First-principles data

| Crystal | Space group | Functional | Result |
|---|---|---|---|
| Al1 F6 In1 Zn1 | Imma | r²SCAN + spin-orbit coupling | VB spin splitting 0.00 meV; coefficient α of the SOC-induced valence-band spin splitting 0.00 eV Å; spin splitting of the conduction band 0.00 meV; linear spin-splitting coefficient of the conduction band 0.00 eV Å |
| LaMn4Si2 | Cmmm | DFT-r2SCAN | maximum spin moment within an atomic sphere 3.75 μ_B |
| K4NpPu3O12 | C2/m | r²SCAN+U | magnetization M 0.0 μ_B/atom |
| As4 Ge1 Sr4 | P42/nmc | r²SCAN + spin-orbit coupling | VB spin splitting 0.00 meV; coefficient α of the SOC-induced valence-band spin splitting 0.00 eV Å; spin splitting of the conduction band 0.00 meV; linear spin-splitting coefficient of the conduction band 0.00 eV Å |